When orthorhombic InAl4P5 (Imm2) (+6.75% shear strain between [100] and [001]) is calculated with r²SCAN (remark: without LO-TO splitting), the highest phonon wavenumber at q = 0 (without LO–TO splitting) is 453 1/cm.

We ran r²SCAN on tetragonal Al6PAs5 (P-4m2) (at 2 GPa) (remark: without LO-TO splitting) and found that its highest phonon wavenumber at q = 0 (without LO–TO splitting) is 452 1/cm.

We ran HSE on NiAs-type PtSn (+1.6% biaxial strain in the (11-20) plane, other dimensions held) (remark: without LO-TO splitting) and found that its highest phonon wavenumber at q = 0 (without LO–TO splitting) is 175 1/cm.

We ran r²SCAN on orthorhombic WPdPt (Cmcm) (+3.6% biaxial strain in the (100) plane, other dimensions held) (remark: without LO-TO splitting) and found that its highest phonon wavenumber at q = 0 (without LO–TO splitting) is 190 1/cm.

We ran MACE-MPA-0 (machine-learned potential) on BaPd2Sn2 (C2/m) (+2.4% uniaxial strain along [100], other dimensions held) (remark: without LO-TO splitting) and found that its highest phonon wavenumber at q = 0 (without LO–TO splitting) is 160 1/cm.

When Ba3Zn3SbAs2H3 (R3) is calculated with HSEsol (remark: without LO-TO splitting), the highest phonon wavenumber at q = 0 (without LO–TO splitting) is 1200 1/cm.

When rhombohedral CdZnSn2O6 (R3) is calculated with r²SCAN (remark: without LO-TO splitting), the highest phonon wavenumber at q = 0 (without LO–TO splitting) is 629 1/cm.

When tetragonal SrCa3S4 (P4/mmm) (+1.5% uniaxial strain along [110]) is calculated with GGA-PBEsol (remark: without LO-TO splitting), the highest phonon wavenumber at q = 0 (without LO–TO splitting) is 288 1/cm.

When trigonal Ga2Al2AsSb3 (P3m1) is calculated with r²SCAN (remark: without LO-TO splitting), the highest phonon wavenumber at q = 0 (without LO–TO splitting) is 334 1/cm.

When rhombohedral MnCo2Sn4 (R-3m) is calculated with HSE (remark: without LO-TO splitting), the highest phonon wavenumber at q = 0 (without LO–TO splitting) is 231 1/cm.

We ran MEAM (force field) on delta-Al3Ni2 (P-3m1) (+0.75% shear strain between [0001] and [11-20]) (remark: without LO-TO splitting) and found that its highest phonon wavenumber at q = 0 (without LO–TO splitting) is 419 1/cm.

We ran r²SCAN on Ag2InBS4 (I-4) (+3% biaxial strain in the (001) plane) (remark: without LO-TO splitting) and found that its highest phonon wavenumber at q = 0 (without LO–TO splitting) is 590 1/cm.

When MgZn2O3 (Immm) is calculated with GGA-PBEsol (remark: without LO-TO splitting), the highest phonon wavenumber at q = 0 (without LO–TO splitting) is 464 1/cm.

When orthorhombic CaZr2TeO8 (Cmmm) (+1.5% biaxial strain in the (001) plane) is calculated with r²SCAN (remark: without LO-TO splitting), the highest phonon wavenumber at q = 0 (without LO–TO splitting) is 764 1/cm.

When trigonal AcScTeO6 (P312) is calculated with MACE-MPA-0+D3(BJ) (machine-learned potential) (remark: without LO-TO splitting), the highest phonon wavenumber at q = 0 (without LO–TO splitting) is 681 1/cm.

When monoclinic ferrous pyrophosphate (C2/m) is calculated with r²SCAN (remark: doubtful: the run may have ended in a false, metastable or unconverged electronic or spin state; without LO-TO splitting), the highest phonon wavenumber at q = 0 (without LO–TO splitting) is 1154 1/cm.